First-principles data

When dinickel silicide (100) on top of YNi2(100) is calculated with r²SCAN+rVV10, the ideal work of separation (W_sep) is 3.78 J m⁻², the smallest cross-interface atomic separation is 2.27 Å and the contact potential difference (CPD) is 1.82 eV. When Sr0.5Pb0.5Zr0.75Sn0.25O3/BaxSr1−xZrO3 (x = 0.5), (001) orientation, at the in-plane lattice constant of Sr0.5Pb0.5Zr0.75Sn0.25O3 is calculated with a dielectric-dependent hybrid + SOC (remark: this method failed a lab check: barrier for electrons), the band offset CBM(Ba0.5Sr0.5ZrO3) − CBM(Sr0.5Pb0.5Zr0.75Sn0.25O3) is -0.030 eV. We ran r²SCAN with HSE06 band edges on an IrGe contact on SiGe(001) and found that its barrier height ΦBn is 0.83 eV and its barrier height ΦBp is 0.20 eV. We ran r²SCAN with hybrid band edges on Y0.9Nb0.1O1.6 on a gallium nitride substrate (remark: a learned potential made the glass; this method failed a lab check: barrier for electrons) and found that its ΔEc (barrier for electrons) is 1.251 eV.